Computed values

Within r²SCAN+rVV10, a Ta adatom on Cu(110) (remark: the adatom is metastable, as it's lower once it enters or rearranges the surface) is found to have a ΔE for adatom–surface atom exchange of -0.890 eV.